Computed values

compound & case & method & remark & result \\
\hline
amorphous InGaZnO4 with a low mass density of 5.53 g cm⁻³ & O atom (bonded to 1 In and 2 Ga; to 1 In, 2 Ga and 1 Zn without the defect; 3.93 Å from the defect) at interstitial H (charge -1; as H on metal; nearest metals Ga at 1.7 Å, Zn at 1.8 Å, Zn at 2.1 Å, Zn at 3.3 Å and Ga at 3.7 Å) & LAK on r2SCAN geometries & such values missed their lab check; a learned potential made the glass; usually not the lowest form at this charge; includes a lasting rearrangement of the glass & quadrupole coupling C_Q of ¹⁷O 3.41 MHz \\
amorphous In-Ga-Zn oxide (In:Ga:Zn = 4:2:3) & O atom (bonded to 1 In, 1 Ga and 2 Zn at 1.89 to 2.20 Å), defect-free, quenched sample 1 & HSE06 on r2SCAN geometries & such values missed their lab check; a learned potential made the glass & quadrupole coupling C_Q of ¹⁷O 3.18 MHz \\
amorphous Ga-Zn-O with Ga:Zn = 5:1 & O atom (bonded to 2 Ga and 1 Zn; 3.52 Å from the defect) at interstitial H (charge -1; as a hydroxyl; nearest metals Ga at 2.3 Å, Zn at 2.4 Å, Ga at 2.5 Å, Ga at 2.6 Å and Ga at 2.7 Å) & r2SCAN & such values missed their lab check; a learned potential made the glass; metals trap two of the electrons, and in HSE06 such forms are almost never as stable as charge +1; includes a lasting rearrangement of the glass & quadrupole coupling C_Q of ¹⁷O 4.48 MHz; field-gradient asymmetry η 0.61 \\
a-In–Ga–Zn–O with cation ratio In:Ga:Zn = 2:1:1 & O atom (bonded to 3 In and 1 Zn at 2.05 to 2.29 Å), pristine structure from quench run 3 & r2SCAN & such values missed their lab check; a learned potential made the glass & quadrupole coupling C_Q of ¹⁷O -2.83 MHz; field-gradient asymmetry η 0.80 \\